First-principles data

ZnIn5Te8 (C2), neutral In vacancy (site 1 of 4), 28-atom cell, from the pure elements
functional: PET-OMat-S (machine-learned potential)
defect formation energy: 1.10 eV

AuAgSn<sub>2</sub> (P2<sub>1</sub>/m, no. 11), (010) slab, 4.3 Å film
functional: DFT-HSE06
calculated bandgap: 0.00 eV

BiAlO<sub>3</sub>, (001) thin film, about 10 Å thick (on the ordered crystal's own axes), with Ga for the outermost Bi
functional: DFT-HSE06
IP: 5.88 eV

TiGe3O8 (P2/m)
functional: DFT-HSE06
a-axis length: 4.459 Å
cell length b: 2.876 Å
cell parameter along the c axis: 8.927 Å

IrAu<sub>2</sub>Zn<sub>5</sub> (C2/m, no. 12)
functional: DFT-r2SCAN
a-axis length: 5.682 Å
cell length b: 5.682 Å
cell parameter along the c axis: 7.796 Å

HfPtSe3Te (Cm)
functional: rVV10
mean density of states in a window of roughly ±0.4 eV centred on E<sub>F</sub>: 0.253 states/eV per atom

Cu<sub>2</sub>ZnGeTe<sub>4</sub> (I-4, no. 82), Zr substitutional on Zn, 1 in 4
functional: DFT-r2SCAN
remark: doubtful: the moment doesn't fit the electron count, so bands are partly filled on this k-mesh
cell spin magnetic moment: 0.506 Bohr magnetons
maximum local spin moment: 0.294 Bohr magnetons

Ti<sub>3</sub>InN<sub>2</sub> (P6<sub>3</sub>/mmc, no. 194), neutral interstitial Ti, 48-atom cell
functional: OFR2
mean density of states in a window of roughly ±0.4 eV centred on E<sub>F</sub>: 0.532 states/eV per atom

AgInSeTe (R3m, no. 160), (11-20) slab, 4.4 Å film
functional: DFT (LDA)
IP: 5.80 eV

LaCoNi (P-6m2, no. 187), neutral interstitial N, 24-atom cell, from the pure elements
functional: DFT (LDA)
remark: doubtful: it includes the strain energy of another functional's geometry
defect formation energy: -1.11 eV

GaSeF (Pnnm, no. 58)
functional: HSE06+D3
calculated lowest direct bandgap: 3.825 eV

YRh<sub>6</sub>Si<sub>4</sub> (P-6m2, no. 187)
functional: DFT-HSE06
mean density of states in a window of roughly ±0.4 eV centred on E<sub>F</sub>: 0.272 states/eV per atom

MgZn<sub>2</sub>Se<sub>2</sub>Te (Imm2, no. 44), (100) slab, 6.2 Å film
functional: DFT (LDA)
conduction band minimum below the vacuum level: 3.65 eV

MgPd<sub>2</sub>Ag<sub>6</sub> (C2/m, no. 12), (001) slab, 12.0 Å film
functional: DFT-r2SCAN
γ<sub>surf</sub>: 1.15 J/m2

GeSi2 (P2/m)
functional: DFT-r2SCAN
calculated largest E<sub>g</sub> near the Fermi energy: 0.730 eV
calculated HOMO-LUMO gap: 0.730 eV

Mg<sub>5</sub>Al<sub>9</sub> (R-3m, no. 166), Zn substitutional on Al (site 1 of 3), 1 in 36
functional: DFT-PBEsol
mean density of states in a window of roughly ±0.4 eV centred on E<sub>F</sub>: 0.416 states/eV per atom

Y<sub>5</sub>Ge<sub>3</sub>O (P6<sub>3</sub>/mcm, no. 193), Cl substitutional on O, 1 in 4
functional: DFT-r2SCAN
mean density of states in a window of roughly ±0.4 eV centred on E<sub>F</sub>: 0.459 states/eV per atom

SrMg<sub>6</sub>Al<sub>2</sub> (P4/mmm, no. 123)
functional: WC
cell volume per atom: 24.1 A^3/atom

SrNiCuSi (P-6m2, no. 187), (11-20) slab, 4.0 Å film
functional: DFT-PBEsol
remark: doubtful
mean density of states in a window of roughly ±0.2 eV centred on E<sub>F</sub>: 0.885 states/eV per atom

YSc<sub>4</sub>AlN<sub>6</sub> (Pmm2, no. 25), neutral Y vacancy, 48-atom cell
functional: DFT (LDA)
remark: doubtful
cell spin magnetic moment: 0.003 Bohr magnetons
maximum local spin moment: 0.001 Bohr magnetons

Rb<sub>2</sub>SnZn<sub>2</sub>Te<sub>4</sub> (C2/m, no. 12), (010) slab, 4.4 Å film
functional: PET-MAD-S 1.6 (machine-learned potential)
γ<sub>surf</sub>: 0.24 J/m2

Ga2Te5 (I4/m), Ti substituting for Te (4-fold site), 1 in 40
functional: DFT-PBEsol
cell spin magnetic moment: 2 Bohr magnetons
maximum local spin moment: 1.516 Bohr magnetons

BaBF<sub>5</sub> (Pmn2<sub>1</sub>, no. 31), (100) slab, 12.4 Å film
functional: PBEsol+D3
calculated lowest direct bandgap: 7.163 eV

Fe<sub>5</sub>Co<sub>2</sub>Ni<sub>5</sub> (C2/m, no. 12)
functional: DFT-PBEsol
mean bond length at the Co site for 12-fold coordination: 2.467 Å